First-principles data

PBEsol ΔSCF on r²SCAN+rVV10 geometries predicts that a surface Mo atom (bonded to 10 Mo, and to C and Ru of the adsorbate; 0.1 Å above the adsorbate-free surface's top heavy atom) beside intact adsorbed (benzene)(1,3-cyclohexadiene)ruthenium on bare Mo(110) surface (surface coverage 0.89 nm⁻²) (remark: its lab check passed, but had no case like this; partly dissociated, with a bond stretched by over 18%) has a Mo 3d5/2 binding energy (referenced to the Fermi level, calibrated to one measured line) of 227.87 eV and a Mo 3d5/2 chemical shift referenced to the substrate's own Mo 3d5/2 line of -0.03 eV.

LAK ΔSCF on r²SCAN geometries predicts that a Mo atom (bonded to 1 H at 1.81 Å and 10 Mo at 2.61 to 3.28 Å; bonded to the added H; in the electrode's outer plane) at interstitial H (1.6 Å into the monoclinic HfO2(010) from the electrode's outer plane) in a stack of monoclinic HfO2(010) sandwiched between Mo(110) electrodes with 5.6 additional O atoms/nm² (remark: atoms' shifts narrowly missed their lab check; one small model of the interface) has a Mo 3d5/2 BE (vs. EF, calibrated to one measured line) of 227.90 eV and a Mo 3d XPS chemical shift from the mean line of the electrode interior in the defect-free stack of -0.29 eV.